{"compound": "AlGa₂N₃", "space_group": "Imm2", "method": "HSE06", "HSE06 conduction-band complexity factor": 1, "HSE06 electron effective mass along the lightest direction [mₑ]": 0.24, "maximum eigenvalue of the electron effective mass tensor at the HSE06 level [mₑ]": 0.25, "smallest HSE06 direct gap between the first and second conduction bands near the band edge [eV]": 2.95, "assured N_v*K* for electrons (HSE06)": 1, "assured DOS mass m_d* for electrons from HSE06 [mₑ]": 0.24}
{"compound": "GaN₄PZn₂", "space_group": "I-4", "method": "HSE06", "HSE06 conduction-band complexity factor": 1, "HSE06 electron effective mass along the lightest direction [mₑ]": 0.31, "maximum eigenvalue of the electron effective mass tensor at the HSE06 level [mₑ]": 0.35, "smallest HSE06 direct gap between the first and second conduction bands near the band edge [eV]": 0.75, "assured N_v*K* for electrons (HSE06)": 1, "assured DOS mass m_d* for electrons from HSE06 [mₑ]": 0.32}